Lu3 S1 Sb2 [P-3m1], fixed Sc3Sb2S cell by r²SCAN => c-axis resistivity scaling figure of merit (ρ0λ) 48.27 10⁻¹⁶ Ω m²
Mo1 Ta5 [C2/m] by PBEsol+DMFT => maximum PM-phase persistent d-shell moment 0.075 μB, largest instantaneous d-shell moment m_inst 1.712 μB, quasiparticle mass enhancement 1.009